SnGe3AsS2Cl (Pm), sheet, 1 layer
functional: HSE06@PBE
remark: doubtful
electron affinity: 3.9 eV

TlBiSeTe (R3m), (11-20) surface, 4.4 Å film
functional: HSE06@PBE
electron affinity: 3.3 eV

antimony oxybromide (P4/nmm, No. 129), 2D sheet, 2-layer
functional: PBE+D3(BJ)
electron affinity: 5.0 eV

Pb4SnS2Te3(11-20) surface (R-3m, No. 166), slab thickness = 4.4 Å
functional: HSE03
electron affinity: 3.4 eV